Relaxed structures from a DFT study of these cases:
- an O vacancy with added F near the interface of Al2O3 on Ga-terminated GaAs(001)
- an O vacancy near the interface of Al2O3 on Ga-terminated GaAs(001)

They can include metastable forms and reference structures, such as a clean host or a free molecule. Learned potentials proposed many of the starting structures, and made any amorphous part.

A periodic cell (Al56As48Ga56H2O94, charge -2), relaxed in r2SCAN:
256
Lattice="11.3358 0 0 0 11.3358 0 -0.0466 0.1965 31.2178" pbc="T T T"
Ga 8.659 8.708 0.177
Ga 2.573 8.826 0.234
Ga 8.156 2.757 0.28
O 1.723 4.088 0.268
Ga 5.789 5.517 0.346
Ga 0.13 11.257 0.327
Ga 5.262 0.475 0.495
Ga 2.863 2.906 0.99
As 9.823 4.291 1.386
As 1.27 7.15 1.475
As 7.076 7.264 1.5
As 4.112 10.047 1.702
As 9.904 10.052 1.75
As 1.349 1.325 1.919
As 6.969 1.448 1.879
As 4.374 4.433 1.965
Ga 8.475 5.73 2.93
Ga 11.231 2.956 2.996
Ga 2.702 5.834 3.047
Ga 5.622 8.598 3.012
Ga 11.309 8.523 3.061
Ga 8.459 0.034 3.207
Ga 5.711 2.953 3.34
Ga 2.797 11.333 3.301
As 1.347 4.328 4.448
As 9.872 7.105 4.448
As 9.867 1.544 4.504
As 4.187 7.207 4.458
As 7.019 9.938 4.533
As 4.221 1.485 4.614
As 7.156 4.413 4.568
As 1.344 9.903 4.585
Ga 11.281 0.076 5.919
Ga 2.758 2.921 5.948
Ga 11.293 5.723 5.912
Ga 5.616 5.78 5.903
Ga 8.466 8.512 5.92
Ga 5.646 0.052 5.992
Ga 8.501 2.929 5.979
Ga 2.812 8.548 5.977
As 4.223 4.334 7.315
As 1.392 7.116 7.342
As 9.882 9.966 7.313
As 1.367 1.467 7.351
As 7.076 1.492 7.353
As 9.916 4.317 7.374
As 7.039 7.138 7.36
As 4.221 9.965 7.373
Ga 5.633 2.903 8.759
Ga 11.301 2.879 8.797
Ga 2.818 5.72 8.776
Ga 8.467 5.71 8.783
Ga -0.011 8.564 8.751
Ga 5.639 8.559 8.802
Ga 2.794 11.372 8.784
Ga 8.492 11.389 8.758
As 4.24 1.448 10.145
As 9.916 7.135 10.14
As 9.892 1.445 10.199
As 1.416 4.282 10.154
As 7.055 4.29 10.196
As 4.209 7.148 10.2
As 1.393 9.951 10.211
As 7.089 9.978 10.16
Ga 2.799 2.825 11.564
Ga 8.456 2.841 11.638
Ga 0.016 5.724 11.563
Ga 5.645 5.739 11.613
Ga 8.52 8.558 11.568
Ga 5.669 11.378 11.585
Ga 2.793 8.524 11.696
Ga -0.014 11.381 11.651
As 4.187 4.267 12.908
As 9.959 4.269 12.921
As 1.427 1.447 13.038
As 7.101 7.185 12.963
As 9.924 9.922 13.031
As 4.273 9.995 13.013
As 7.036 1.414 13.073
As 1.36 7.074 13.081
Ga 8.623 5.78 14.277
Ga 5.525 2.892 14.389
Ga 0.054 2.953 14.444
Ga 5.694 8.59 14.448
Ga 2.76 5.519 14.453
Ga 8.491 11.278 14.475
Ga 2.864 11.367 14.497
Ga -0.021 8.545 14.561
As 7.116 4.346 15.517
As 4.295 7.001 15.601
As 9.969 1.415 15.761
As 9.935 6.991 15.932
As 1.66 9.777 15.887
As 4.109 1.624 15.954
As 1.233 4.381 16.015
As 7.1 9.932 16.026
Ga 8.313 2.8 16.856
Ga 5.77 5.713 16.982
Ga 0.311 11.44 16.975
Ga 5.794 0.359 17.154
Ga 8.197 8.012 17.316
Ga 2.864 7.69 17.471
Ga 2.303 2.766 17.551
O 7.013 1.732 17.852
Ga 0.451 6.668 17.86
O 6.675 7.105 17.942
H 5.042 4.737 17.974
O 1.271 1.255 18.196
O 8.722 3.67 18.418
O 11.05 10.496 18.472
O 4.311 8.307 18.625
O 4.761 11.136 18.617
Al 10.902 8.78 18.835
O -0.01 5.119 18.942
O 2.819 3.873 18.996
O 9.149 8.27 18.955
Al 7.542 2.422 19.458
Al 5.813 7.6 19.521
O 2.153 10.068 19.461
Al 10.041 3.912 19.638
Al 1.028 11.358 19.614
Al 3.812 9.686 19.674
Al 5.2 0.707 20.014
O 6.383 3.757 20.065
Al 4.358 4.022 20.061
Al 1.376 4.734 20.12
O 4.884 6.009 20.208
O 6.904 0.729 20.287
O 9.111 2.321 20.304
O 1.839 6.618 20.283
O 0.308 3.179 20.375
O 7.296 6.878 20.433
O 6.123 9.269 20.477
O 4.351 2.169 20.624
O 11.174 8.601 20.632
Al 8.776 7.758 20.652
Al 7.224 5.168 20.803
O 10.848 11.305 20.849
O 9.037 4.895 20.86
Al 3.438 6.68 21.007
O 1.806 0.956 21.079
O 3.816 8.416 21.116
O 4.287 10.958 21.137
Al 7.302 10.521 21.225
O 3.038 4.641 21.271
O 8.681 9.38 21.334
Al 9.701 1.174 21.385
Al 0.521 7.092 21.398
Al 3.41 1.097 21.73
Al 0.87 2.278 21.734
O 0.3 5.311 21.699
Al 10.367 9.829 21.662
O 9.806 7.119 22.099
Al 4.992 9.304 22.148
O 8.507 0.323 22.257
Al 9.967 5.272 22.398
O 6.714 5.205 22.523
O 10.726 1.888 22.665
O 2.054 2.862 22.906
O 3.486 6.562 22.898
O 6.415 10.367 22.865
Al 2.893 4.539 23.042
O 0.996 7.715 23.018
O 5.988 7.895 23.025
O 6.625 2.14 23.27
O 8.98 3.884 23.347
Al 5.347 6.208 23.297
O 3.935 0.876 23.414
O 10.702 9.724 23.399
Al 7.194 3.815 23.515
O 4.56 4.401 23.611
O 3.663 9.435 23.552
Al 7.605 0.392 23.769
Al 10.597 7.623 23.839
Al 2.608 7.943 23.76
Al 9.803 2.494 24.04
O 10.607 5.836 24.058
Al 7.076 8.919 24.05
O 1.458 0.738 24.315
Al 5.268 1.651 24.25
Al 3.035 10.921 24.426
Al 0.347 10.725 24.502
Al 1.495 2.63 24.646
O 1.979 4.519 24.621
O 8.185 10.234 24.596
O 8.746 7.846 24.691
O 8.711 1.434 24.872
O 11.113 3.11 25.021
O 1.723 9.734 25.03
O 5.256 6.306 25.061
O 6.362 0.549 25.222
O 6.758 4.221 25.167
Al 4.942 4.482 25.381
Al 10.863 4.838 25.433
O 4.606 2.675 25.499
O 2.311 7.229 25.474
Al 9.445 9.42 25.49
O 10.984 8.178 25.6
O 6.063 8.985 25.607
O 10.57 10.813 25.851
O 3.941 11.416 25.917
Al 2.224 5.52 26.059
Al 1.303 8.496 26.225
Al 5.821 7.358 26.315
Al 5.605 10.553 26.349
Al 7.746 1.19 26.431
O 1.994 2.34 26.406
O 9.366 5.146 26.361
Al 8.942 7.134 26.5
Al 3.661 1.743 26.597
Al 7.565 4.601 26.702
O 3.741 4.903 26.674
O 0.601 5.283 26.79
O 7.311 6.532 26.796
O 7.897 2.817 27.07
O 8.853 8.947 27.104
O 6.642 0.181 27.619
O 4.604 7.256 27.591
Al 10.503 11.105 27.575
O 9.037 0.703 27.826
Al 0.837 2.317 27.797
O 6.052 4.556 27.833
O 2.06 9.035 27.759
O 4.797 9.866 27.833
O 0.67 0.573 28.041
O 10.656 3.18 28.021
O 9.901 6.94 28.016
Al 10.383 5.205 28.12
O 4.331 1.702 28.207
Al 4.515 5.564 28.28
Al 3.725 8.562 28.38
Al 8.993 2.687 28.454
O 10.984 9.72 28.532
O 8.639 4.537 28.809
Al 9.629 8.57 28.771
Al 4.831 11.342 28.757
Al 1.405 10.371 28.921
O 1.845 2.853 29.141
O 3.057 5.382 29.164
Al 7.681 11.473 29.219
Al 6.959 4.888 29.317
O 3.011 11.31 29.287
Al 3.128 1.735 29.535
O 0.105 5.376 29.594
O 8.404 9.855 29.725
Al 1.711 4.591 29.812
O 5.7 6.076 29.754
O 8.27 1.864 29.896
O 3.506 8.49 30.061
O 5.997 11.464 30.084
H 10.763 0.963 30.418
O 9.779 7.742 30.482
O 1.172 10.149 30.707
O 6.884 4.229 30.943
O 3.942 1.98 31.054
Ga 10.853 6.278 31.151

A periodic cell (Al56As48Ga56H2O94, charge -1, net moment 1 μB), relaxed in r2SCAN:
256
Lattice="11.3358 0 0 0 11.3358 0 -0.0466 0.1965 31.2178" pbc="T T T"
Ga 8.66 8.703 0.173
Ga 2.568 8.825 0.238
Ga 8.157 2.75 0.275
O 1.722 4.088 0.269
Ga 5.789 5.513 0.339
Ga 0.127 11.26 0.322
Ga 5.263 0.474 0.499
Ga 2.86 2.906 0.993
As 9.815 4.294 1.389
As 1.26 7.154 1.479
As 7.066 7.269 1.496
As 4.103 10.053 1.707
As 9.895 10.06 1.747
As 1.338 1.332 1.921
As 6.963 1.457 1.884
As 4.367 4.442 1.963
Ga 8.463 5.739 2.926
Ga 11.222 2.965 2.998
Ga 2.694 5.843 3.046
Ga 5.612 8.606 3.011
Ga 11.298 8.534 3.059
Ga 8.451 0.043 3.207
Ga 5.701 2.965 3.339
Ga 2.787 11.344 3.302
As 9.854 7.121 4.449
As 9.852 1.559 4.51
As 1.332 4.345 4.454
As 4.17 7.223 4.464
As 7.003 9.954 4.537
As 4.206 1.503 4.616
As 7.14 4.429 4.571
As 1.328 9.919 4.587
Ga 11.265 0.095 5.919
Ga 2.742 2.941 5.946
Ga 11.274 5.746 5.911
Ga 5.599 5.798 5.902
Ga 8.45 8.53 5.919
Ga 5.63 0.072 5.991
Ga 8.482 2.948 5.98
Ga 2.793 8.569 5.978
As 4.2 4.359 7.32
As 9.861 9.991 7.318
As 1.346 1.492 7.356
As 7.051 1.518 7.361
As 9.893 4.343 7.379
As 1.363 7.149 7.351
As 7.017 7.162 7.364
As 4.198 9.994 7.38
Ga 2.773 0.071 8.787
Ga 8.47 0.079 8.755
Ga 5.606 2.931 8.763
Ga 11.277 2.905 8.792
Ga 8.442 5.737 8.782
Ga 2.792 5.752 8.767
Ga 5.618 8.588 8.797
Ga 11.298 8.601 8.764
As 4.208 1.486 10.164
As 9.864 1.475 10.204
As 1.387 4.318 10.151
As 7.025 4.323 10.206
As 4.179 7.183 10.197
As 9.878 7.171 10.153
As 1.365 10.001 10.23
As 7.062 10.011 10.163
Ga -0.016 5.755 11.549
Ga 5.648 0.077 11.584
Ga 2.762 2.876 11.568
Ga 8.421 2.863 11.634
Ga 5.609 5.779 11.606
Ga 8.479 8.595 11.577
Ga 11.294 0.102 11.668
Ga 2.776 8.572 11.684
As 4.159 4.309 12.925
As 9.917 4.309 12.917
As 7.033 7.236 12.978
As 4.253 10.035 13.021
As 9.89 9.964 13.04
As 7.004 1.447 13.09
As 1.382 1.536 13.074
As 1.334 7.114 13.059
Ga 8.532 5.785 14.236
Ga 5.493 2.927 14.401
Ga 2.752 5.611 14.43
Ga 2.849 0.105 14.461
Ga 11.308 3.029 14.485
Ga 5.645 8.635 14.497
Ga 11.296 8.576 14.523
Ga 8.459 11.314 14.488
As 7.068 4.382 15.54
As 4.22 7.057 15.681
As 9.93 1.453 15.795
As 1.635 9.847 15.829
As 9.854 7.024 15.85
As 4.084 1.646 15.97
As 1.29 4.434 16.042
As 7.087 9.964 16.062
Ga 8.265 2.834 16.881
Ga 0.28 0.118 16.97
Ga 5.728 5.747 17.015
Ga 5.774 0.387 17.191
Ga 8.195 8.016 17.322
Ga 2.832 8.02 17.493
Ga 2.32 2.747 17.59
Ga 0.312 6.356 17.601
O 6.984 1.755 17.869
O 6.672 7.128 17.95
H 5.026 4.746 17.995
O 1.255 1.241 18.198
O 8.694 3.671 18.449
O 11.109 10.388 18.419
O 4.344 8.375 18.628
O 4.751 11.184 18.653
Al 11.042 8.675 18.785
O 9.306 8.098 18.892
O 2.819 3.864 19.015
O 11.276 5.065 18.951
O 2.193 10.033 19.419
Al 7.533 2.415 19.485
Al 5.82 7.614 19.543
Al 1.059 11.323 19.602
Al 10.023 3.87 19.67
Al 3.862 9.714 19.732
Al 5.205 0.726 20.064
O 6.376 3.757 20.082
Al 4.372 4.015 20.088
Al 1.371 4.721 20.131
O 4.904 6.026 20.209
O 6.912 0.728 20.3
O 9.116 2.298 20.312
O 1.859 6.586 20.27
O 0.316 3.154 20.381
O 7.323 6.884 20.42
O 6.12 9.276 20.474
Al 8.839 7.708 20.608
O 11.255 8.552 20.576
O 4.352 2.18 20.667
Al 7.224 5.175 20.81
O 10.867 11.278 20.787
O 9.037 4.889 20.872
Al 3.452 6.669 21.021
O 1.822 0.92 21.066
O 3.834 8.411 21.128
O 8.729 9.365 21.204
Al 7.329 10.499 21.218
O 4.287 10.966 21.166
O 3.065 4.638 21.282
Al 9.722 1.134 21.374
Al 0.555 7.059 21.407
Al 10.411 9.787 21.596
Al 0.885 2.241 21.729
O 0.313 5.283 21.691
Al 3.403 1.117 21.778
O 9.855 7.117 22.074
O 8.533 0.275 22.244
Al 5.012 9.283 22.184
Al 9.98 5.256 22.403
O 6.734 5.198 22.53
O 10.744 1.841 22.656
O 2.102 2.811 22.885
O 3.512 6.55 22.907
O 6.448 10.338 22.86
Al 2.929 4.51 23.049
O 1.026 7.69 23.015
O 6.011 7.876 23.032
O 6.65 2.12 23.269
O 9.004 3.86 23.338
Al 5.365 6.191 23.315
O 10.74 9.703 23.336
O 3.961 0.857 23.441
Al 7.214 3.799 23.516
O 4.589 4.382 23.622
O 3.695 9.415 23.57
Al 7.631 0.361 23.765
Al 10.623 7.616 23.831
Al 2.629 7.928 23.778
Al 9.823 2.465 24.03
O 10.62 5.825 24.048
Al 7.102 8.886 24.07
O 1.476 0.71 24.306
Al 5.302 1.632 24.266
Al 3.058 10.9 24.444
Al 0.362 10.692 24.477
Al 1.517 2.6 24.641
O 1.998 4.486 24.605
O 8.217 10.205 24.585
O 8.758 7.821 24.688
O 8.733 1.406 24.863
O 11.135 3.092 24.999
O 1.741 9.703 25.015
O 5.273 6.29 25.075
O 6.389 0.517 25.22
O 6.785 4.211 25.166
Al 4.97 4.463 25.399
Al 10.868 4.817 25.422
O 4.641 2.655 25.514
O 2.318 7.205 25.477
Al 9.459 9.394 25.504
O 11 8.174 25.582
O 6.085 8.966 25.618
O 10.589 10.788 25.833
O 3.96 11.397 25.934
Al 2.234 5.492 26.05
Al 1.317 8.479 26.228
O 9.377 5.133 26.35
Al 5.834 7.342 26.332
Al 7.766 1.166 26.43
O 2.012 2.321 26.4
Al 5.624 10.534 26.366
Al 8.949 7.108 26.503
Al 3.681 1.729 26.606
Al 7.582 4.58 26.711
O 3.747 4.879 26.669
O 0.61 5.258 26.775
O 7.321 6.513 26.811
O 7.909 2.796 27.061
O 8.859 8.922 27.105
O 4.605 7.241 27.593
Al 10.521 11.094 27.56
O 6.659 11.502 27.622
O 9.056 0.689 27.816
Al 0.85 2.306 27.793
O 6.051 4.536 27.823
O 2.072 9.026 27.757
O 4.813 9.847 27.848
O 0.685 0.561 28.032
O 10.665 3.168 28.011
O 9.923 6.925 28.008
Al 10.394 5.187 28.113
O 4.341 1.687 28.219
Al 4.513 5.546 28.277
Al 9.004 2.668 28.447
Al 3.732 8.547 28.389
O 10.994 9.707 28.52
O 8.635 4.523 28.785
Al 9.641 8.556 28.77
Al 4.832 11.325 28.77
Al 1.412 10.36 28.921
O 1.851 2.842 29.14
O 3.05 5.375 29.154
Al 7.687 11.462 29.223
Al 6.957 4.874 29.308
O 3.016 11.298 29.295
Al 3.133 1.724 29.541
O 0.103 5.361 29.593
O 5.697 6.059 29.746
O 8.413 9.846 29.722
Al 1.712 4.581 29.811
O 8.277 1.853 29.891
O 3.502 8.481 30.069
O 6.004 11.455 30.092
H 10.768 0.965 30.408
O 9.78 7.733 30.479
O 1.167 10.146 30.708
O 6.891 4.226 30.939
O 3.94 1.976 31.062
Ga 10.854 6.268 31.149

A periodic cell (Al56As48Ga56H2O94, charge +2), relaxed in r2SCAN:
256
Lattice="11.3358 0 0 0 11.3358 0 -0.0466 0.1965 31.2178" pbc="T T T"
Ga 8.716 8.715 0.167
Ga 8.241 2.785 0.3
Ga 2.677 8.826 0.25
Ga 0.194 11.277 0.307
Ga 5.778 5.47 0.366
Ga 5.353 0.51 0.498
Ga 3.018 3.059 0.885
As 9.876 4.351 1.409
As 7.072 7.303 1.439
As 1.327 7.186 1.481
As 4.152 10.13 1.707
As 9.949 10.104 1.729
As 1.411 1.508 1.782
As 7.025 1.514 1.898
As 4.449 4.48 2.09
Ga 8.497 5.824 2.909
Ga 11.289 3.039 3.004
Ga 0.028 8.597 3.046
Ga 5.664 8.678 2.989
Ga 2.75 5.921 3.081
Ga 8.521 0.101 3.198
Ga 2.82 0.161 3.226
Ga 5.794 3.001 3.406
As 9.896 7.21 4.44
As 9.908 1.64 4.499
As 1.377 4.428 4.47
As 4.223 7.327 4.47
As 7.052 10.032 4.523
As 1.379 10.054 4.537
As 4.241 1.579 4.628
As 7.21 4.523 4.591
Ga 11.318 0.195 5.907
Ga 2.796 3.046 5.949
Ga 11.314 5.84 5.905
Ga 5.651 5.904 5.899
Ga 8.499 8.63 5.907
Ga 2.842 8.712 5.948
Ga 5.679 0.155 5.977
Ga 8.556 3.046 5.981
As 4.238 4.484 7.325
As 1.405 7.278 7.32
As 9.897 10.11 7.313
As 1.384 1.611 7.353
As 7.092 1.626 7.351
As 9.939 4.451 7.399
As 7.059 7.281 7.366
As 4.246 10.115 7.39
Ga 8.505 0.2 8.75
Ga 5.653 3.061 8.738
Ga -0.005 8.71 8.728
Ga 2.82 0.219 8.766
Ga -0.006 3.021 8.798
Ga 2.834 5.904 8.751
Ga 8.478 5.86 8.771
Ga 5.67 8.717 8.795
As 9.899 1.598 10.217
As 4.229 1.662 10.162
As 1.404 4.493 10.153
As 7.051 4.464 10.203
As 4.224 7.334 10.21
As 9.899 7.312 10.151
As 1.407 10.12 10.177
As 7.103 10.144 10.194
Ga 5.662 0.247 11.548
Ga -0.002 0.17 11.609
Ga 8.466 3.032 11.607
Ga 2.806 3.097 11.552
Ga -0.015 5.912 11.553
Ga 5.659 5.937 11.606
Ga 8.513 8.709 11.602
Ga 2.815 8.759 11.652
As 7.035 1.62 13.037
As 1.391 1.668 12.958
As 9.909 4.505 12.963
As 4.151 4.569 12.965
As 4.297 10.196 13.017
As 1.361 7.3 13.052
As 7.086 7.356 13.052
As 9.976 10.035 13.085
Ga 2.898 0.359 14.336
Ga 5.59 3.193 14.292
Ga 8.49 0.11 14.361
Ga 11.3 3.079 14.352
Ga 8.531 5.913 14.401
Ga 2.836 6.012 14.491
Ga 5.612 8.72 14.5
Ga 0.001 8.593 14.622
As 9.744 1.687 15.695
As 6.968 4.609 15.704
As 4.177 1.907 15.793
As 1.514 10.278 15.793
As 1.302 4.479 15.866
As 4.02 7.578 15.923
As 7.161 10.135 15.962
As 9.878 7.078 16.173
Ga 0.102 0.535 16.903
Ga 5.862 0.642 16.937
Ga 8.1 2.958 17.018
Ga 5.552 6.121 17.011
Ga 2.531 3.021 17.36
Ga 10.816 5.023 17.42
Ga 8.208 8.344 17.443
Ga 3.1 10.051 17.608
O 1.294 1.714 17.879
O 6.849 1.888 17.996
O 9.344 3.883 18.049
O 4.66 11.104 18.04
H 4.977 5.19 18.127
O 6.628 7.468 18.052
O 10.991 11.145 18.591
O 3.843 8.938 18.946
O 2.909 3.801 19.07
O 0.099 4.532 19.128
O 9.429 8.59 19.225
O 2.121 10.756 19.151
Al 1.054 0.846 19.415
Al 10.757 9.757 19.607
Al 5.067 10.312 19.552
Al 9.949 3.435 19.674
Al 6.056 7.364 19.74
Al 6.731 1.919 19.823
O 6.301 3.77 20.067
O 6.513 11.417 20.078
O 11.043 1.997 20.215
O 8.537 2.078 20.2
Al 4.411 3.749 20.192
Al 1.557 4.596 20.166
Al 2.619 9.39 20.196
O 0.821 8.857 20.333
O 4.935 6.203 20.42
O 7.585 6.636 20.352
O 1.74 6.33 20.532
O 6.008 9.015 20.45
O 4.686 2.019 20.591
Al 8.962 7.644 20.679
O 9.148 4.561 20.868
Al 7.388 4.944 20.85
O 1.935 1.257 20.99
O 3.978 10.573 21.042
O 10.334 10.7 21.048
Al 9.691 1.072 21.113
Al 3.401 6.45 21.214
Al 7.138 10.271 21.275
O 3.189 4.5 21.368
Al 0.695 7.445 21.381
O 3.317 8.235 21.394
Al 3.63 0.951 21.517
O 0.407 4.1 21.633
O 10.325 6.901 21.588
O 8.383 8.962 21.734
Al 0.804 2.33 21.891
O 8.366 0.179 22.147
Al 4.707 9.144 22.238
Al 10.224 4.912 22.297
O 6.85 5.085 22.532
Al 9.49 10.099 22.546
O 10.663 1.55 22.659
O 6.195 10.229 22.812
O 5.86 7.762 22.922
O 2.103 2.775 23.082
O 3.478 6.347 23.061
O 1.078 7.641 23.108
Al 2.962 4.394 23.238
O 3.994 0.699 23.274
O 6.671 2.018 23.252
O 9.104 3.687 23.314
Al 5.409 6.026 23.305
Al 7.326 3.691 23.538
O 4.688 4.268 23.629
O 10.75 9.582 23.641
O 3.645 9.284 23.704
Al 7.576 0.412 23.757
O 10.799 5.65 23.868
Al 6.928 8.869 23.876
Al 10.825 7.451 24.04
Al 2.673 7.742 23.956
Al 9.889 2.302 24.057
Al 5.262 1.486 24.209
O 8.318 10.055 24.181
O 1.533 0.628 24.374
Al 3.063 10.844 24.471
O 9.035 7.681 24.625
Al 0.445 10.638 24.674
Al 1.577 2.541 24.767
O 1.994 4.47 24.812
O 8.753 1.261 24.855
O 11.175 2.958 25.021
O 5.424 6.206 25.047
O 6.437 0.383 25.165
O 6.926 4.111 25.164
O 1.786 9.659 25.22
Al 5.142 4.346 25.395
Al 11.052 4.723 25.378
Al 9.523 9.319 25.404
O 4.721 2.542 25.463
O 6.182 8.924 25.538
O 2.41 7.106 25.649
O 11.146 7.974 25.744
O 10.544 10.756 25.886
O 4.043 11.374 25.88
O 9.507 5.1 26.258
Al 5.981 7.28 26.29
Al 2.332 5.41 26.436
Al 1.417 8.385 26.405
Al 5.669 10.469 26.366
Al 7.815 1.11 26.469
O 2.084 2.237 26.475
Al 9.107 7.044 26.468
Al 3.769 1.69 26.621
O 3.938 4.707 26.608
Al 7.729 4.553 26.719
O 7.464 6.473 26.746
O 0.602 5.142 26.859
O 8.001 2.739 27.031
O 8.912 8.876 27.005
O 4.769 7.218 27.567
Al 10.54 11.033 27.623
O 6.712 11.449 27.585
O 6.146 4.527 27.744
O 4.856 9.813 27.838
O 9.086 0.645 27.863
Al 0.892 2.248 27.854
O 2.173 8.962 27.895
O 9.948 6.875 28.036
O 0.719 0.503 28.06
O 10.707 3.098 28.062
Al 10.44 5.138 28.1
O 4.434 1.651 28.221
Al 4.547 5.507 28.151
O 2.733 5.63 28.414
Al 3.847 8.468 28.44
Al 9.044 2.628 28.463
O 11.056 9.625 28.511
O 8.632 4.498 28.691
Al 9.672 8.509 28.759
Al 4.864 11.276 28.798
Al 1.473 10.33 28.958
O 1.957 2.891 29.11
Al 7.734 11.438 29.234
Al 6.936 4.798 29.288
O 3.069 11.31 29.314
Al 3.219 1.742 29.546
Al 1.784 4.715 29.57
O 0.105 5.306 29.623
O 5.45 5.763 29.745
O 8.461 9.81 29.679
O 8.3 1.859 29.91
O 3.684 8.441 30.132
O 6.067 11.428 30.085
H 10.824 0.916 30.347
O 9.828 7.731 30.483
O 1.242 10.132 30.729
O 4.069 2.033 31.032
O 7.019 4.306 30.96
O 2.338 4.643 31.158
Ga 10.904 6.294 31.155
